Simulation summary

compound & space group & case & method & remark & result \\
\hline
amorphous In-Ga mixed oxide with a molar In-to-Ga ratio of 2:1 & - & O atom (bonded to 3 In and 1 Ga; to 2 In and 1 Ga without the defect; 3.09 Å from the defect) at an O vacancy holding one H (charge +1; as H on metal; the missing O was bonded to 1 In and 2 Ga; nearest metals In at 1.6 Å, Ga at 1.9 Å, Ga at 3.2 Å, In at 3.2 Å and Ga at 3.3 Å) & DFT (r2SCAN) & such values missed their lab check; a learned potential made the glass; includes a lasting rearrangement of the glass & quadrupole coupling C_Q of ¹⁷O 2.61 MHz; field-gradient asymmetry η 0.73 \\
N at a subsurface interstitial site of the Al-terminated γ-phase TiAl(110) surface & - & indices of the four-atom cell, the most weakly bound atom of an adsorbed layer of 4.4 N atoms/nm² (3 per cell), with the others left on the surface, most stable site up to 2.15 Å deep & BEEF-vdW on rescaled rev-vdW-DF2 geometries & the same calculation in rev-vdW-DF2 missed its lab check on pure metals & energy relative to N on the surface -0.79 eV \\
MoCl5 adsorbate on the clean (111) surface of palladium & - & molecular adsorption, coverage 0.95 nm⁻² & r²SCAN+rVV10 & this method missed its lab check & adsorption energy (negative if bound) -4.01 eV \\
H-terminated Ge(001)-(2×1) except at the reaction site & - & reaction SiH2Cl2(g) → SiHCl2* + H* (dissociative adsorption; SiHCl2 goes to the Sn atom and H to the Ge atom) at the two atoms of one dimer (bare Ge and bare Sn), surface supercell of 2.56 nm² & transition-state theory on RPBE//r²SCAN+rVV10 & r2SCAN+rVV10 missed its lab check on barriers; one fragment hasn't reached its own site; the saddle may be that of another motion; this method's largest rise lies between other states & log10 of the rate of crossing the barrier in s⁻¹ (from the gas at 1 Torr, per free site, 300 °C) -5.5; log10 of the rate of crossing the barrier in s⁻¹ (from the gas at 1 Torr, per free site, 400 °C) -4.4; log10 of the rate of crossing the barrier in s⁻¹ (from the gas at 1 Torr, per free site, 500 °C) -3.6 \\
Ge & - & Cu(Ge) defect, at the measured lattice, charge 0, spin 1/2, about Cs symmetry, nucleus: Ge with 1 Cu at 2.30 Å and 3 Ge at 2.45 Å, 2.3 Å from the atom with the most spin & hybrid DFT (HSE06) & probably depends on the cell's size; sensitive to the k-mesh & net spin on the atom (in its Voronoi cell) 0.004 electrons; net s spin on the atom (in its PAW sphere) -0.001 electrons; net p spin on the atom (in its PAW sphere) -0.001 electrons; net d spin on the atom (in its PAW sphere) 0.003 electrons \\
amorphous In-Zn oxide (In:Zn = 1:5) & - & O atom (neighbours Zn at 1.90 Å (which has 4 O), Zn at 1.96 Å (4 O), Zn at 1.98 Å (3 O), Zn at 2.01 Å (4 O); H at 2.27 Å; 2.27 Å from the defect) at interstitial H (charge -1; as H on metal; nearest metals Zn at 1.6 Å, Zn at 1.7 Å, Zn at 2.4 Å, Zn at 2.5 Å and In at 3.1 Å) & DFT (r2SCAN) & such values missed their lab check; a learned potential made the glass; usually not the lowest form at this charge & quadrupole coupling C_Q of ¹⁷O 1.42 MHz; field-gradient asymmetry η 0.67 \\
the aqueous conversion of [Mn(C2H7NO)(OH)(H2O)3]⁺ (octahedral, sextet, ligand bound by 1 alcohol OH and 1 amine N, protonated at coordinated alcohol O) to [Mn(C2H7NO)(OH)(H2O)4]⁺ (octahedral, sextet, ligand bound by 1 amine N, protonated at alcohol O) & - & balanced by liquid water; ligand, in any protonation state: ethanolamine & LC-ωPBE-D3(BJ)/SMD//B3LYP-D4 with no outer waters & not checked against measurements & standard Gibbs energy change at 25 °C 6.1 kJ/mol \\
Nb single atom on free-standing 1L 1T-PtSe2 with one V_Pt & - & - & HSE06+rVV10 on r²SCAN+rVV10 geometries & not checked against measurements; may not be converged; a trap on the path costs more to leave; from below, a trap on the path costs more to leave & barrier to pass through the sheet from where it lands (from above) 0.52 eV; barrier to pass through the sheet from where it lands (from below) 4.40 eV \\
(100) ScF3 at the fivefold site & - & ligand transfer F* + HBr → Br* + HF, which hands Br to a top Sc atom (originally bonded to 5 F), cell area 1.62 nm² & RPBE//r²SCAN+rVV10 & r2SCAN+rVV10 missed its lab check on barriers; a higher saddle may lie on the way; a lower path may exist; a more strongly bound state lies off this path; the saddle covers only a later part of the step; the saddle may be that of another motion & overall barrier (largest rise from any state to a later one, desorption included) 0.70 eV \\
atomic Si adsorbed on Co/Si-terminated CoSi2(110) & - & - & optB88-vdW//rev-vdW-DF2 & the same calculation in rev-vdW-DF2 missed its lab check & formation energy (against SiH4(g) and H2(g)) -0.13 eV \\
H interstitial near the interfaces of a HfO2/SiO2/Si(110) gate stack & - & 0.1 Å into the Si from interface 1, the upper (110) face of Si against SiO2, bonded to 1 O at charge +1, bonded to 1 Si at charge -1, Fermi level at the VBM of Si, against H2 molecules & HISS & one site in one model; not checked against measurements & formation energy (charge -1) 2.42 eV \\
α-Al2O3 (0001) (hydroxylated, bridging OH: 15.3 nm⁻²) & - & Co atom (in a molecule with no bond to the surface; bonded to 5 C and Co; one of 2 alike) of intact adsorbed dicobalt hexacarbonyl tert-butylacetylene, adsorbate coverage of 0.73 per nm² & PBEsol ΔSCF on r²SCAN+rVV10 geometries & its lab check passed, but had no case like this; its calibration, in a metal, may not carry over; less sure for a transition metal in a compound & core-level Co 2p3/2 binding energy (from the vacuum level of the adsorbate-free surface, calibrated to one measured line) 785.92 eV \\
aqueous conversion of [Ru(H2PO4)2(OH)(H2O)3] (octahedral, doublet, ligand bound by 2 phosphoryl O, protonated at phosphoryl O ×4) to [Ru(HPO4)(H2PO4)(H2O)4] (octahedral, doublet, ligand bound by 2 phosphoryl O, protonated at phosphoryl O ×3) & - & balanced by liquid water; ligand, in any protonation state: phosphate & PBE0-D3(BJ)/SMD//B3LYP-D4 with no outer waters & not checked against measurements & standard Gibbs energy change at 25 °C 5.3 kJ/mol \\
aqueous-phase dissociation according to [Ba(C2H3O2)(H2O)8]⁺ ⇄ H⁺ + [Ba(C2H3O2)(OH)(H2O)5] + 2 H2O & - & ligand, in any protonation state: acetate & PBE0-D3(BJ)/SMD//B3LYP-D4 with 12 explicit outer waters & the same calculation in ωB97M-V/SMD missed its lab check; the method's mean absolute error on like measurements is 2.2 log units & pKa at 25 °C 12.3 \\
ZnO:Cd (P6_3mc, N_Cd = 5.9×10²⁰ cm⁻³, substitutional on 1.39% of the Zn sublattice) & - & neutral dopants on a regular lattice, r2SCAN cell of the dopant-free crystal, SOC off & LAK on r²SCAN geometries & not checked against measurements & number of free carriers per dopant in the host's bands 0.00 \\
α-cristobalite SiO2(101) with 4.9 single silanols per nm² & - & reaction O-SnMe(NMe2)2* + O3 → O-Sn(NMe2)2(OOOMe)* (oxidant's insertion; following O-H* + SnMe(NMe2)3 → O-SnMe(NMe2)2* + HNMe2; the grafted Sn is bonded to one O of the surface), 1.63 nm² cell & r²SCAN+rVV10 & - & length of the new Sn-O bond in the product 2.03 Å; length of the new C-O bond in the product 1.43 Å \\
AlN(10-10) surface without adsorbates & - & reaction TiCl4 → TiCl3* + Cl* (dissociative adsorption), surface supercell of 0.93 nm² & r²SCAN+rVV10 & other bonds change too; that state lies past the path's highest saddle & zero-point correction to the adsorption energy before reaction 0.01 eV \\
Ta5N6 & P6_3/mcm & Ge(N) defect & optB86b-vdW on r²SCAN geometries & not checked against measurements & solution energy (against bulk Ge and N2) 5.11 eV \\
single interstitial K atom in a-Zr41Si11N48 & - & starting positions at the largest voids, after relaxation, mean over sites & RPBE on r²SCAN geometries & not checked against measurements; a learned potential made the glass & solution energy (against bulk K) 1.24 eV \\
ordered Mg0.5Zn0.5Se & P-4m2 & In(Zn) defect, ordered alloy & DD-RSH-CAM & a lower state may be missing; a charge may not be stable; this method missed its lab check on levels & emission width at 300 K (hole capture at charge 0) 0.41 eV \\
clean Co(0001) & - & C atom (in C2H6Al; bonded to 3 H and Al; C-Al 1.95 Å) of the adsorbed product of the step AlHMe2 → AlMe2* + H*, adsorbate coverage of 1.19 per nm² & r²SCAN+rVV10 & the product may have lower forms & bond length C-H 1.09 Å; height above the adsorbate-free surface's top heavy atom 3.6 Å \\
monoclinic ZrO2 & P21/c & Cl on O's site next to interstitial F, charge -1, spin 1/2, on the O site with 3 Zr at a mean 2.09 Å, about C1 symmetry, nucleus: O with 4 Zr at 2.13 to 2.23 Å, 2.17 Å from the atom with the most spin & PBEsol on HSE06 geometries & - & isotropic ¹⁷O hyperfine coupling a 1.60 MHz; axial ¹⁷O hyperfine coupling b (A∥ = a + 2b) -2.54 MHz; quadrupole coupling eQVzz/h of ¹⁷O -0.83 MHz; net spin on the atom (in its Voronoi cell) 0.033 electrons \\
the reaction Ru(CH2CHCHCH2)(PhEt)* → Ru(cyclo[C(CH2CH2)CHCHCHCHCH])(CH2CHCHCH2)* + H* on Ru(10-15) precovered with 5.9 CO per nm² & - & 1.69 nm² cell, PhEt: ethylbenzene & harmonic transition-state theory on RPBE//rev-vdW-DF2 & an adsorbed state may be short-lived; may be too fast, as any rise to the separated fragments isn't counted & log10 of the forward rate constant in s⁻¹ (200 °C) -4.3; log10 of the forward rate constant in s⁻¹ (300 °C) -1.5; log10 of the forward rate constant in s⁻¹ (400 °C) 0.5 \\
HfO2 & Pca2_1 & C(O)-C(O) pair, charge +2, at a 4-fold site of O, C1 symmetry, atom: one of the defect's two C, with 1 C and 3 Hf as neighbours & DFT (r2SCAN) & - & on-site force constant (stiffest axis, with all other atoms held) 78.2 eV/Å²; on-site force constant (middle axis, with all other atoms held) 14.1 eV/Å²; on-site force constant (softest axis, with all other atoms held) 4.82 eV/Å² \\
Cu & Fm-3m & cleavage fracture on a (111) plane decorated with Bi_Cu substitutional defects, 1 Bi per primitive in-plane unit cell (planar density 18.09 × 10¹⁴ cm⁻²), electrically neutral cell, fracture plane between layers originally 2.06 Å apart & PBEsol on rescaled r²SCAN geometries & not checked against measurements; the guests by themselves already part the crystal & relaxed work of separation (both faces together) 1.19 J/m² \\
a-HfSiO4 & - & reaction Si-O + HCl → Si-Cl + H-O of one molecule with one Si-O bond, attack at Si with 4 O nearest neighbors, breaking a typical 1.65 Å bond to O, which has 1 Si and 2 Hf neighbors and bond angles of 125° and 137° with that bond & rev-vdW-DF2 on r²SCAN+rVV10 geometries & barely checked against measurements; a learned potential made the glass; probably about 0.2 eV too low, to judge by coupled cluster on molecules; the search is unsure in glasses with a metal; the highest of 2 saddles; leaves out any barrier to the bond's final parting & transition-state energy (relative to the free gas and the empty glass) 2.71 eV; activation barrier (from the molecule's lowest state beside the bond) 1.55 eV \\
a rearranged form of hydroxylated tetragonal SrTiO3(001), SrO-ended, with OH that bridge two Sr and lattice OH, after replacing 6.6 OH per nm² by Cl & - & 1.21 nm² cell & r²SCAN+rVV10 & a rebuilt layer, which a real surface needn't reach & mean Bader charge before the modification (surface Ti bonded to 1 Cl of the added atoms) 2.32 e; mean Bader charge after the modification (surface Ti bonded to 1 Cl of the added atoms) 2.27 e; mean length of the intact back bonds to O before the modification (surface Ti bonded to 1 Cl of the added atoms) 1.946 Å; mean length of the intact back bonds to O after the modification (surface Ti bonded to 1 Cl of the added atoms) 1.921 Å \\
beta-Ga2O3 & C2/m & Fe(Ga)-Ge(Ga) pair, charge +1, spin 5/2, on the Ga site with 4 O at a mean 1.84 Å and the Ga site with 6 O at a mean 2.00 Å, about C1 symmetry, nucleus: Ge with 4 O at 1.75 to 1.77 Å, part of the defect, 3.51 Å from the atom with the most spin & DD-PBE0 on HSE06 geometries & the isotropic part lacks core polarization & isotropic ⁷³Ge hyperfine coupling a -0.33 MHz; axial ⁷³Ge hyperfine coupling b (A∥ = a + 2b) -0.06 MHz \\
Ni2Si & Pnma & unsupported nanowire of diameter 0.47 nm with its axis along [100], made, modeled as a periodic Ni5Si3 cell of 8 atoms & PBEsol on rescaled r²SCAN geometries & not checked against measurements & excess energy over the bulk crystal (0 K, surplus atoms referred to diamond Si) 1.364 eV/atom; excess energy per nominal surface area (0 K, surplus atoms referred to diamond Si) 2.41 J/m² \\
Si & - & S(Si) defect, charge +2, Td symmetry, atom: the defect's S, with 4 Si as neighbours & RPBE at r²SCAN's lattice & - & single-atom (Einstein) wavenumber (stiffest axis, with all other atoms held, 64-site cell, one k-point) 240 cm-1 \\
diffusion of the pair of substitutional Ru and a vacancy on Ni sites in bulk CsCl-type NiAl & - & - & RPBE & not checked against measurements & migration barrier 3.14 eV \\
In replacing Hf near the interface of an amorphous HfO2 layer on amorphous InGa3Zn2O8 & - & 0.4 Å deep in the a-HfO2 layer measured from interface 1, bonded to 6 O & TASK & one site in one model; involves a charge at which the stack's own anions bond to each other; not converged with the cell's size; the same calculation in HSE06 missed its lab check & effective correlation energy U (charge 0) -0.72 eV \\